HSE06 run on CaMnCl4 (P2/m) finished: theoretical 1L band gap = 5.21 eV